r2SCAN+rVV10 gives a neutral Sn vacancy in KSnSb in P63mc a total magnetic moment difference (cell with one vacancy minus perfect cell) of 1.24 Bohr magnetons. r2SCAN+rVV10 gives TiRh<sub>2</sub>Cu in P4/mmm, no. 123 a heat of formation of -0.58 eV atom⁻¹.